Computed values

1. TaNb2B6 in R-3m: PET-OMAD-S (machine-learned potential) (remark: without LO-TO splitting) maximum zone-center phonon frequency (no LO-TO splitting) 778 cm-1
2. tetragonal CdRb<sub>2</sub>F<sub>2</sub>I<sub>2</sub> in I4/mmm, No. 139, (001) in-plane biaxial strain of -1.5%, no out-of-plane cell relaxation: SOGGA strain energy E<sub>s</sub> 3.201 meV per atom, mean in-plane stress σ<sub>∥</sub> (positive = tensile) -1.117 GPa